{"formula": "gaseous Zn(acac)⁺", "case": "singlet, cation of: (acetylacetonato)zinc", "xc": "ωB97X-D3(BJ)", "ZPE [eV]": 3.096}
{"formula": "gaseous NiCl(NH2)⁻", "case": "doublet, anion of: amidochloronickel", "xc": "ωB97X-D3(BJ)", "ZPE [eV]": 0.659, "lowest harmonic frequency [cm^-1]": 105, "highest vibrational frequency in the harmonic approximation [cm^-1]": 3642}
{"formula": "gaseous SrO", "case": "name: strontium monoxide", "xc": "ωB97X-D3(BJ)", "ZPE [eV]": 0.044, "ω_e [cm^-1]": 707}
{"formula": "gaseous TeCl4⁺", "case": "doublet, cation of: tellurium tetrachloride", "xc": "ωB97X-D3(BJ)", "ZPE [eV]": 0.130, "lowest harmonic frequency [cm^-1]": 86, "highest vibrational frequency in the harmonic approximation [cm^-1]": 443}